DFT results

| formula | case | theory | N-N bond length in the molecule [Å] | largest displacement of an atom of the sheet [Å] | net spin moment [μB] |
|---|---|---|---|---|---|
| one N2 molecule on free-standing graphene with a divacancy whose 4 rim atoms are replaced by N | in its physisorption well | r2SCAN+rVV10 | 1.099 | 0.02 | 0.00 |